We ran r²SCAN on a neutral missing Cu atom (v_Cu) in tetragonal CuNiMn2S4 in I-42m, no. 121 and found that its vacancy-induced change in total magnetic moment is -1 Bohr magnetons. We ran r²SCAN on a neutral Bi vacancy in PbBi2S4 in R-3m and found that its vacancy-induced change in total magnetic moment is 1 Bohr magnetons. When a neutral missing Te atom (v_Te) in rhombohedral KBa6CaBi3Te3 in R3, no. 146 is calculated with r2SCAN+rVV10, the vacancy-induced change in total magnetic moment is 0.00 Bohr magnetons. We ran r²SCAN on a neutral missing N atom (v_N) in rhombohedral Li4MgZr3N6 in R-3m, no. 166 and found that its vacancy-induced change in total magnetic moment is 0.00 Bohr magnetons. When a neutral Se vacancy in Mg3HgSe4 in P-43m is calculated with r2SCAN+rVV10, the vacancy-induced change in total magnetic moment is 0.00 Bohr magnetons. When a neutral missing Te atom (v_Te) in tetragonal In2SbTe in P4/mmm, no. 123 is calculated with r2SCAN+rVV10, the vacancy-induced change in total magnetic moment is 0.00 Bohr magnetons. When a neutral missing O atom (v_O) in rhombohedral tricalcium tungstate in R3, no. 146 is calculated with r2SCAN+U, the vacancy-induced change in total magnetic moment is 2 Bohr magnetons. We ran r²SCAN on a neutral O vacancy in Ag5Nb8O24 in P222 and found that its vacancy-induced change in total magnetic moment is -2.02 Bohr magnetons.